Simulation summary

HSE06 predicts that a complex of an O monovacancy and O-site N in beta-Ga$_{2}$O$_{3}$ [C2/m] (on the O site with 4 Ga neighbours at a mean 2.01 Å and the O site with 3 Ga neighbours at a mean 1.87 Å, net spin 1 μB at charge 0 and 0 μB at charge -1, in a metastable form at charge 0) (remark: one charge is never the lowest (negative U)) has a trap level E$_{t}$ − E$_{v}$ (0/-1) of 2.29 eV and a trap depth E$_{c}$ − E$_{t}$ (0/-1) of 1.92 eV.
PBEsol on HSE06 geometries gives a complex of Al-site Li and Al-site Ca in wurtzite AlN [P6$_{3}$mc] (charge 0, spin 1/2, about C1 symmetry, nucleus: Ca with 5 N at 2.21 to 2.89 Å, part of the defect, 2.48 Å from the atom with the most spin) a calcium-43 NQCC of -1.64 MHz and a net unpaired spin inside the atomic Voronoi polyhedron of 0.015 electrons.